MgScInS4 in Imma by PET-OMAD-S (machine-learned potential) => lowest optical phonon at the zone centre (negative if imaginary) 71.61 cm⁻¹, mean lattice thermal conductivity at 300 K 7.207 W/(m K), mean lattice thermal conductivity at 300 K with a single isotope of each element 7.232 W/(m K)
Hg2Br3I in Cm by rVV10 => lowest optical phonon at the zone centre (negative if imaginary) 15.21 cm⁻¹